Computed values

| Crystal | Space group | Case | Method | Remark | Result | measured |
|---|---|---|---|---|---|---|
| Li3NbS4 | P-43m, no. 215 | +2.25% biaxial strain in the (001) plane, other dimensions held | optB88-vdW | doubtful | harmonic mean of the directional hole effective masses 2.068 m0 | - |
| aluminum(III) oxide | R3m, no. 160 | - | DFT-PBE | - | unit cell dimension a 3.040 Å; lattice constant c 17.53 Å; mass density 3.620 g/cm3; mean nearest-neighbor separation 1.886 Å; minimum first-shell distance around O 1.756 Å; maximum first-shell bond length around oxygen 2.010 Å | Al2O3 (hexagonal, R-3c): density = 3.99 g/cm³ (298 K) |
| β-anhydrous magnesium chloride | - | +1% biaxial strain in the (0001) plane | DFT (LDA) | - | lowest zone-centre optic mode frequency (negative when imaginary) 164.0 1/cm | - |
| Zr5C2N3 | R-3m, no. 166 | - | SCAN | - | cell volume per atom 12 Å3/atom | - |